the reaction ZrCp2Cl2* + SiH3* → ZrCp2Cl* + SiH3Cl* on Si-terminated ZrSi2(021) (axes c < a < b) by harmonic transition-state theory on RPBE//rev-vdW-DF2 (remark: the barrier may be far too high, as the path may not begin at the reactant's lowest pose) => log10 of the forward rate constant in site⁻¹ s⁻¹ at 200 °C and unit coverages -2.3, log10 of the forward rate constant in site⁻¹ s⁻¹ at 300 °C and unit coverages 0.3, log10 of the forward rate constant in site⁻¹ s⁻¹ at 400 °C and unit coverages 2.1, log10 of the reverse rate coefficient in s⁻¹ per surface site at 300 °C, for unit coverages of the reacting species 6.0
clean GaN(10-10), strained by −1.5% in its plane, reaction NH3(g) → NH2* + H* (dissociative adsorption; NH2 goes to the Ga atom and H to the N atom) at two bonded surface atoms (bare Ga and bare N), 1.28 nm² cell by HSE06-D3(BJ)//r2SCAN+rVV10 (remark: not checked against measurements; a state may be no true minimum) => reaction energy from separated reactants to product -2.03 eV
Si(100)-(2×1) with one OH and one H coadsorbed on each dimer in a non-alternating arrangement along the row, Sn atom (in Cl3Sn; bonded to 3 Cl, and to Si of the surface) of reacted SnCl4 (split into Cl3Sn (on Si) and Cl (on Si)), 0.85 nm⁻² coverage by r2SCAN ΔSCF on r2SCAN+rVV10 geometries (remark: its lab check passed, but had no case like this; the surface is metastable, as it has a lower form; its calibration, in a metal, may not carry over; other products may be lower; less sure, as electrons probably drifted into a level that the hole pulls down) => Sn 3d5/2 BE (vs. E_vac of the adsorbate-free surface, one-point calibration to experiment) 491.60 eV
the aqueous cleavage of the Si-O bond of SiF3-OH by water (helped by H3PO4), 3 further explicit waters, etchant at 1 mol/L, associative path by ωB97M-V/SMD//B3LYP-D4 (remark: this method missed its lab check) => ΔG‡(25 °C, largest rise from reactants or any earlier minimum) 40.9 kJ/mol, log10 of the pseudo-first-order Eyring rate constant per bond in s⁻¹ at 25 °C and 1 mol/L etchant 5.6, common logarithm of the per-bond second-order rate constant k2 in L mol⁻¹ s⁻¹ (Eyring theory, 25 °C, infinite dilution) 5.6
diamond (carbon), S-vacancy complex (S_C–V_C), charge-state-specific ground-state geometry by HSE06 => relaxation volume (charge state -2, electron reservoir at the VBM) 4.3 Å^3, relaxation volume in charge state -2 with the Fermi level at the conduction band minimum 2.6 Å^3, rate of change of the formation energy with equibiaxial tensile strain in (001), charge -2, Fermi level at the top of the valence band -225 meV/%, minimum ∂E_form/∂ε over orientations, uniaxial tension along [110] with lateral relaxation, charge state -2, Fermi level at Ev -196 meV/%, max ∂E_form/∂ε for [110] uniaxial stress, tension positive, maximum taken over orientations, charge state q = -2, εF = VBM -27 meV/%
rutile GeO2 (P42/mnm) with Ta on 2.08% of the Ge sites (7.5×10²⁰ cm⁻³), periodic array of neutral dopants, at the undoped r2SCAN lattice, no spin-orbit coupling by LAK on r2SCAN geometries (remark: not checked against measurements; dopant states pin the Fermi level, so the carrier count is an estimate) => host-core-aligned shift of the valence band maximum (VBM) with doping -0.012 eV, spectral weight retained by the valence band edge 100 %, Ta character of the VBM 0.0 %, energy of the minority-spin valence band edge relative to the majority-spin edge 0.000 eV, CBM energy of the doped crystal relative to the pristine CBM, after alignment at the host cores 0.086 eV, fraction of spectral weight preserved at the conduction band edge 86 %
interstitial F in a stack of amorphous HfO2 between Ru(0001) electrodes, 7.4 Å from the electrode's outer plane at interface 1, in the amorphous HfO2, 10.5×10¹³ per cm² by r2SCAN (remark: one site in one model; includes another atom's leaving its site) => electron transfer to the electrode from the defect (QTAIM/Bader), number of electrons -0.59, Bader partial charge of F -0.80 e, distance from the F atom to its nearest bonded neighbour, Hf 2.120 angstrom
w-aluminum nitride, Ta substituting for Al, q = +1, S = 1/2, approximate Cs symmetry by r2SCAN on HSE06 geometries => total net spin on aluminum atoms 0.11 electrons, total net spin on nitrogen atoms 0.23 electrons, total net spin on tantalum atoms 0.66 electrons
Cp adsorbed on Ir(111) precovered with 3.9 N per nm², cell cross-section 1.03 nm^2 by rev-vdW-DF2 => net adsorbate charge (Bader partitioning of the electron density) 0.02 e, adsorption-induced work function change -1.04 eV, maximum harmonic vibrational wavenumber of the adsorbate 3114 cm^-1
Al(N(CH3)2)2Cl adsorbed on Al/Cu-terminated η2-CuAl(001) (axes b < c < a) by rev-vdW-DF2 (remark: this method missed its lab check) => chemisorption or physisorption energy (negative if bound) -3.23 eV, E_form (ref. Al(s), CH4(g), NH3(g), HCl(g), H2(g)) -1.05 eV
nickel at the Σ17 (410)[001] symmetric tilt grain boundary in fcc copper, segregant areal density 1.26 nm^-2 by RPBE (remark: the same calculation in r2SCAN missed its lab check; the solute's site lies off the boundary plane) => lowest segregation energy E_seg,min with respect to the most stable solute site in bulk Cu (negative if bound) 0.00 eV
amorphous In-Ga-Zn oxide (In:Ga:Zn = 1:2:1), O atom (bonded to 1 In, 1 Ga and 1 Zn; 2.95 Å from the defect) at interstitial H (charge +1; as a hydroxyl; nearest metals Ga at 2.4 Å, Ga at 2.5 Å, Zn at 2.9 Å, In at 3.1 Å and Ga at 3.2 Å) by HSE06 on r2SCAN geometries (remark: such values missed their lab check; a learned potential made the glass; the sign means little, as η is near 1) => electric quadrupole coupling constant C_Q of the O-17 nucleus 5.52 MHz
monoclinic arsenic selenide (P21/c), Cr substituting for As, Wyckoff position 4e, coordinated by 3 Se at 2.42 Å on average by HSE06 (remark: this method missed its lab check on levels) => zero-phonon line energy E_ZPL for capture of a hole by the defect with charge -1 1.25 eV, relaxation energy for hole capture in charge state -1 0.34 eV, average phonon energy for hole capture in charge state -1 20 meV, lower bound on the Huang–Rhys factor S for hole capture in charge state -1 16.5, classical barrier height Eb for nonradiative h⁺ capture at q = -1 0.63 eV, emission peak energy for radiative hole capture in charge state -1 0.92 eV
sulfur-doped AlP (F-43m) with a dopant concentration of 3.8×10²⁰ atoms/cm³ (1.56% of the phosphorus replaced), regularly spaced neutral dopants, constrained to the pristine r2SCAN cell by r2SCAN (remark: the same calculation in HSE06 missed its lab check) => change in the electron optical mass on including SOC (rigid bands of the undoped host filled with as many electrons) 0.0 %
reaction Ti(N(CH3)2)2Cl2(g) + 4 SiH3N(CH3)2(g) → TiSi2(s) + 6 CH3NCH2(g) + 2 SiH3Cl(g) + 6 H2(g) by ωB97M-V with measured sublimation enthalpies and rev-vdW-DF2's formation energy of the solid (remark: this method missed its lab check) => reaction enthalpy at 298 K 7.19 eV
α-cristobalite SiO2(101) with a single-silanol density of 4.9 nm⁻², reaction O-Zr(NEtMe)3* → O-Zr(NEtMe)(NMeCHMe)* + HNEtMe (hydrogen transfer between ligands; following O-H* + Zr(NEtMe)4 → O-Zr(NEtMe)3* + HNEtMe; the grafted Zr is bonded to one O and one OH of the surface), slab area 1.63 nm² per cell by transition-state theory on HSE06-D3(BJ)//r2SCAN+rVV10 (remark: not checked against measurements; the products lie above the transition state) => log_10 of the elementary rate constant k in s⁻¹ for passage over the barrier at T = 100 °C -3.5, log_10 of the elementary rate constant k in s⁻¹ for passage over the barrier at T = 200 °C 0.0, log_10 of the elementary rate constant k in s⁻¹ for passage over the barrier at T = 300 °C 2.3, log_10 of the elementary rate constant k in s⁻¹ for passage over the barrier at T = 400 °C 3.9